| Crystal | Space group | Case | Functional | Remark | Result |
|---|---|---|---|---|---|
| ordered Ga1.5Al0.5O3 | #146 | neutral missing Ga atom (site 2 of 3), simulation box of 40 atoms | r2SCAN | - | net spin moment of the cell 3 μB; largest spin moment on one atom 0.565 μB |
| InAlN2 | P3m1 | Co substituting for Al (site 1 of 3), 1 in 9 | LDA | - | net spin moment of the cell 3.988 μB; largest spin moment on one atom 2.668 μB |
| CrAgS2 | #160 | neutral S-on-Ag antisite defect, 28-atom supercell at -2% (0001) epitaxial strain | PBE+U | doubtful: the moment doesn't fit the electron count, so bands are partly filled on this k-mesh | net spin moment of the cell 20.2 μB; largest spin moment on one atom 3.179 μB |
| calcite CaCO3 | R-3c | neutral Ca vacancy, 40-atom cell | PBEsol | - | net spin moment of the cell 2 μB; largest spin moment on one atom 0.131 μB |
| ThSiO4 | I41/amd | neutral Th vacancy, 36-atom cell | PBEsol | - | net spin moment of the cell 4 μB; largest spin moment on one atom 0.391 μB |
| AgNaCl2 | #156 | Na-site Cd (site 2 of 3), 11.1% Cd doping | r2SCAN | doubtful | net spin moment of the cell 1 μB |
| ilmenite TiMgO3 | - | Mg-site Al, site fraction 1/8 | PBEsol | - | net spin moment of the cell 0.999 μB; largest spin moment on one atom 0.131 μB |
| ordered W0.5Mo0.5Te2 | #187 | neutral Te-on-W antisite defect, simulation box of 24 atoms | rev-vdW-DF2 | doubtful | net spin moment of the cell 0.222 μB; largest spin moment on one atom 0.094 μB |